rev-vdW-DF2 gives crystalline Fe(hfac)2 (molecular crystal, C2/c, Z = 4 (primitive cell), ordered model of the disordered structure) an average Fe-O bond distance of 1.945 Å, a min. intermol. O-O dist. of 2.81 Å, a shortest intermolecular d(F···H) of 2.54 Å, a min. intermol. F-F dist. of 2.81 Å and a min. intermol. Fe-Fe dist. of 2.88 Å.